MgGeN2 (P3m1), (11-20) facet, 9.6 Å thick by DFT (PBE) (remark: doubtful: it includes the strain energy of another functional's geometry) → surface energy γ 1.01 J m-2
zinc-blende GaN (F-43m), (110) facet, 6.4 Å thick by DFT (PBEsol) → surface energy γ 1.92 J m-2
hexagonal CdTe, (10-10) facet, 8.1 Å thick by revPBE (remark: doubtful: it includes the strain energy of another functional's geometry) → surface energy γ 0.11 J m-2
CdZn2SSe2 (P3m1), (11-20) facet, 8.1 Å thick by DFT (PBEsol) → surface energy γ 0.40 J m-2
HfMoN2 (P-6m2), (11-20) facet, 6.0 Å thick by DFT (PBEsol) → surface energy γ 1.89 J m-2
TiNbSi4 (F222), (110) facet, 4.1 Å thick by PET-OMAD-S (machine-learned potential) → surface energy γ 2.28 J m-2
Co3Si (P63/mmc), (0001) surface, 3.9 Å film by DFT-LDA (remark: doubtful: it includes the strain energy of another functional's geometry) → surface energy γ 2.31 J m-2
InAlN2 (P3m1), (11-20) surface, 6.7 Å film by SevenNet-l3i5 (machine-learned potential) → surface energy γ 1.23 J m-2
hexagonal close-packed Y, (11-20) facet, 9.0 Å thick by rev-vdW-DF2 (remark: doubtful: it includes the strain energy of another functional's geometry) → surface energy γ 1.16 J m-2
Mg3Au (P63/mmc), (0001) facet, 17.1 Å thick by AM05 (remark: doubtful: it includes the strain energy of another functional's geometry) → surface energy γ 0.93 J m-2
NbAs (I41md), (100) surface, 6.9 Å film by rev-vdW-DF2 (remark: doubtful: it includes the strain energy of another functional's geometry) → surface energy γ 2.45 J m-2
zinc-blende TiC (F-43m), (110) facet, 5.0 Å thick by SevenNet-l3i5 (machine-learned potential) → surface energy γ 1.86 J m-2 [measured: TiC (Fm-3m): mean surface energy = 1.19 J/m² (face)]